Computed values

[HSE06 on r²SCAN geometries] amorphous InGaZnO4 with a low mass density of 4.75 g cm⁻³, O atom (bonded to 1 In, 1 Ga and 1 Zn at 1.82 to 2.03 Å), defect-free, quenched sample 7 (remark: such values missed their lab check; a learned potential made the glass): nuclear quadrupole coupling constant C_Q of ¹⁷O = 6.41 MHz